Calculated properties

When gaseous SnMe3(CH2SiMe3) (name: trimethyl(trimethylsilylmethyl)tin) is calculated with ωB97X-D3(BJ), the distance from central Sn to ligand C is 2.137 angstrom, the smallest carbon–tin–carbon angle is 108 deg and the largest C–Sn–C bond angle is 113 deg. We ran HSE06 on r2SCAN+rVV10 geometries on α-PbO2-type TiO2 with 2 Nd for Ti and 1 O vacancy in 12 formula units (lowest arrangement found, stress-free) (remark: the same calculation in r2SCAN+rVV10 missed its lab check; the rutile cell is partly reconstructed; the rutile cell can't hold a distortion that may lower it; the α-PbO2-type cell is partly reconstructed; these methods wrongly put other TiO2 phases below rutile; the α-PbO2-type cell's phonons weren't tested) and found that its relative energy (rutile = 0) is -116.9 meV per formula unit. We ran r²SCAN on Ag migration by the interstitial mechanism in diamond-cubic Ge in Fd-3m (path: the lowest for long-range travel, charge +1) (remark: this method missed its lab check) and found that its lowest principal value of the elastic dipole difference, saddle point minus orientation-averaged ground state (positive = expansive) is -1.5 eV, its middle eigenvalue of ΔP = P_saddle − ⟨P_ground state⟩, with ⟨ ⟩ the average over orientations (positive for lattice expansion) is 3.0 eV and its ΔP_max, largest principal elastic dipole of the transition state after subtracting the orientation-averaged ground-state dipole (positive for dilatation of the crystal) is 3.0 eV. We ran ωB97M-V/SMD//B3LYP-D4 on the third intermediate in the aqueous cleavage of the Sn-O bond of Sn(CH3)(OH)2-OSn(OH)2CH3 (a cluster model of a tin-oxo resist) by HF2⁻ (3 further explicit waters, etchant at 1 mol/L, a path on which the metal first binds the new group; at this point: with the bond whole and a new group other than water on the metal) and found that its Sn–O(leaving group) Wiberg bond index is 0.57, its central Sn atomic charge (IAO) is 1.91 e and its charge of the departing O atom in the intrinsic atomic orbital basis is -0.88 e. When an In atom (bonded to 5 O at 2.08 to 2.13 Å) in underdense amorphous InGaZnO₄ of density 4.75 g/cm³ (quenched structure 7, no defects) is calculated with r2SCAN with semicore states (remark: such values missed their lab check, which had only other elements; a learned potential made the glass), the ¹¹⁵In C_Q is 139 MHz. When adsorbed CH₂C on the Mo–Si-terminated t-MoSi₂(110) surface (t = tetragonal) is calculated with rev-vdW-DF2, the net QTAIM charge on the adsorbate is -1.67 e, the ΔΦ upon adsorption (1 adsorbate per 1.25 nm²) is -0.02 eV and the maximum harmonic vibrational wavenumber of the adsorbate is 3068 cm-1. We ran HSE06 + a hydrogenic model with r2SCAN's band mass on Ge_In in bixbyite indium oxide (Wyckoff 8a site, 6-fold coordinated by O, mean neighbour distance 2.18 Å) (remark: the host's gap may be too narrow; this method missed its lab check) and found that its transition level ε(+/0) measured from the VBM is 2.58 eV and its transition level ε(+/0) measured down from the CBM is 0.03 eV. We ran HSE on an O vacancy holding one H (charge 0; as H on metal; the missing O was bonded to 2 Ga and 2 Zn; nearest metals Zn at 1.8 Å, Zn at 2.2 Å, Ga at 2.7 Å, Ga at 3.1 Å and Ga at 3.4 Å) in amorphous 1:3:6 indium-gallium-zinc oxide (remark: not checked against measurements; a learned potential made the glass) and found that its E_q − ½(E_(q−1) + E_(q+1)) (> 0: charge state q never stable) is 0.58 eV. When one impact of a neutral 15 eV He atom on clean W(100) surface (incident along the normal, on a line that passes 0.70 Å from W at the top and 1.64 Å from W 1.5 Å below the top, slab at 0 K, at the moment of the greatest force on the projectile) is calculated with PBEsol on r2SCAN geometries (remark: not checked against measurements; one trajectory, not a mean), the P.E. w.r.t. the resting slab and a non-interacting projectile is 9.60 eV. We ran HSE06 ΔSCF on r2SCAN geometries on a Ga atom (neighbours O at 1.79, 1.84 and 1.85 Å; H at 1.60 Å; nearest metal Ga at 2.83 Å; 1.6 Å from the defect) at interstitial H (charge -1; as H on metal; nearest metals Ga at 1.6 Å, Zn at 1.8 Å, Ga at 2.9 Å, Ga at 3.2 Å and Zn at 3.2 Å) in amorphous gallium zinc oxide with an atomic Ga:Zn ratio of 2:1 (remark: not checked against measurements; a learned potential made the glass; usually not the lowest form at this charge; includes a lasting rearrangement of the glass; without the cell's charged background, about 0.2 eV higher per unit of positive charge) and found that its Ga 2p BE shift vs. mean Ga BE of the defect-free film is 0.18 eV. We ran GGA-PBEsol on a perfect crystal of fcc Cu (pulled normal to (210) at 0 K with the lateral lattice held and no shear, in its smallest cell, which allows no slip) (remark: not checked against measurements) and found that its theoretical tensile strength (peak normal stress) is 23.6 GPa. We ran HSE on CaRh₂Si₂ in I4/mmm (relaxed using the r2SCAN functional) and found that its areal ballistic conductance for transport normal to the (001) plane is 0.535 ×10¹⁵ S/m², its areal ballistic conductance for transport normal to the (100) plane is 0.408 ×10¹⁵ S/m², its areal ballistic conductance for transport normal to the (110) plane is 0.400 ×10¹⁵ S/m², its areal ballistic conductance for transport normal to the (101) plane is 0.428 ×10¹⁵ S/m² and its areal ballistic conductance for transport normal to the (111) plane is 0.409 ×10¹⁵ S/m². When the gas-phase reaction [PbCl2]2 → 2 PbCl2 is calculated with r2SCAN-D4//PBE0-D3(BJ) (remark: not checked against measurements), the ΔH_298K of dissociation is 127.9 kJ mol⁻¹. We ran RPBE//rev-vdW-DF2 on NiP in Pbca (remark: not checked against measurements) and found that its ΔG_f(200 °C) in the harmonic approximation, relative to solid Ni and black P is -0.423 eV per atom, its ΔG_f(300 °C) in the harmonic approximation, relative to solid Ni and black P is -0.422 eV per atom and its ΔG_f(400 °C) in the harmonic approximation, relative to solid Ni and black P is -0.421 eV per atom. When a surface Ru atom (bonded to 2 H and 9 Ru, and to O of the adsorbate; level with the adsorbate-free surface's top heavy atom; one of 3 alike) beside reacted acetone (turned into C3H7O (with H from the slab, on Ru)) on 1 ML H(fcc)/Ru(0001) (adsorption density 0.99 nm⁻²) is calculated with PBEsol ΔSCF on r2SCAN+rVV10 geometries (remark: other products may be lower), the Ru 3d5/2 binding energy (referenced to the Fermi level, calibrated to one measured line) is 279.99 eV and the Ru 3d5/2 chemical shift referenced to the substrate's own Ru 3d5/2 line is 0.00 eV. When the product complex of the gas-phase abstraction Ni(acac)2 + OH → Ni(CH3C(O)CHC(CH2)O)(acac) + H2O (quartet; acac: acetylacetonate) is calculated with ωB97X-D3(BJ), the C–H distance (bond broken in the reaction) is 4.13 angstrom, the Mayer bond order of the C–H bond broken in the reaction is 0.00, the separation of the oxygen and hydrogen atoms between which the reaction forms a bond is 0.97 angstrom and the Mayer bond order (MBO) of the O–H bond created during the reaction is 0.96.